Calculations on Cu2Cd3HgGa2Se8 in C2 with r²SCAN yield an enthalpy of mixing ΔH<sub>mix</sub> from the I-42m end members CuHg<sub>2</sub>GaSe<sub>4</sub> and CuCd<sub>2</sub>GaSe<sub>4</sub> of 0.384 meV atom⁻¹ and a hole effective mass (harmonic mean over directions) of 0.229 m₀. Calculations on the CoAu<sub>3</sub>Cu<sub>2</sub>Sn<sub>6</sub> (100) surface in No. 12 (13.0 Å slab) with r²SCAN+rVV10 yield a surface energy per unit area of 1.13 J m⁻². With HSE06, we obtain for the (110) surface of NaBaHgBi in F-43m (11.3 Å film) a conduction band minimum below the vacuum level of 2.40 eV. Calculations on Co<sub>8</sub>Li<sub>3</sub>ZnGe<sub>4</sub> in No. 139 with PET-OMat-S (machine-learned potential) yield a formation energy from the elements of -0.06 eV/atom. Calculations on the PuOs<sub>2</sub>Si<sub>2</sub> (100) surface in No. 139 (8.2 Å slab) with PBEsol yield a surface energy per unit area of 2.51 J m⁻². With PBEsol, we obtain for a substitutional Zr impurity at the Ac site in AcScO<sub>3</sub> in No. 74 (1 in every 8 substituted) (remark: doubtful: differences from other cells or methods may come from unequal k-meshes, smearings or other settings) a maximum local spin moment of 0.359 Bohr magnetons. With r²SCAN+D3(BJ), we obtain for Si<sub>3</sub>GeS<sub>4</sub>Se<sub>4</sub> in No. 1 an average volume per atom of 25.3 A^3/atom. With HSE06, we obtain for the (010) surface of TaSi2C3 in Cmc21 (8.5 Å film) (remark: doubtful: it includes the strain energy of another functional's geometry) a surface energy per unit area of 2.33 J m⁻².